Calculated properties

r2SCAN predicts that LiAsF<sub>6</sub>·H<sub>2</sub>O (Imma, no. 74) has an elastic tensor component C<sub>11</sub> of 50.0 GPa, an elastic tensor component C<sub>12</sub> of 17.7 GPa, an elastic tensor component C<sub>13</sub> of 11.0 GPa, an elastic tensor component C<sub>22</sub> of 66.1 GPa, an elastic tensor component C<sub>23</sub> of 13.5 GPa and an elastic tensor component C<sub>33</sub> of 34.6 GPa.
HSE06 gives K<sub>3</sub>Ag<sub>2</sub>HP<sub>4</sub>O<sub>14</sub> (P-1, no. 2) a calculated minimum direct band gap of 2.48 eV.
r2SCAN predicts that Ra<sub>3</sub>Nb<sub>2</sub>O<sub>2</sub>(PO<sub>4</sub>)<sub>4</sub> (P-1, no. 2) has a convex hull distance ΔE<sub>hull</sub> of 0.0 meV atom⁻¹, a crystal binding energy relative to isolated atoms of 5.94 eV per atom, a calculated density of 4.99 g cm⁻³ and a ΔE<sub>f</sub> with SOC of -2.901 eV per atom.
r2SCAN predicts that VFeIr<sub>6</sub> (P4/mmm, no. 123) has a V 3d orbital occupancy per atom of 3.8, a band center ε_3d − E<sub>F</sub> of occupied V states of -2.64 eV, a Fe 3d orbital occupancy per atom of 6.4, a band center ε_3d − E<sub>F</sub> of occupied Fe states of -3.66 eV, an Ir 5d orbital occupancy per atom of 7.9 and a band center ε_5d − E<sub>F</sub> of occupied Ir states of -3.61 eV.
r2SCAN predicts that V<sub>5</sub>W<sub>2</sub>Cr (I4/mmm, no. 139) has a V/N of 13.7 Å^3/atom.
r2SCAN gives BaIn<sub>6</sub>Ga<sub>2</sub> (P4/mmm, no. 123) a formation energy per atom of -0.21 eV per atom.
HSE06 predicts that NaBaCrCl<sub>6</sub> (P312, no. 149) has a max abs(m) in Cr atomic spheres of 2.77 μ_B.
r2SCAN gives Sc<sub>8</sub>SiTe<sub>3</sub> (Pm, no. 6) an elastic tensor component C<sub>46</sub> of 0.8 GPa.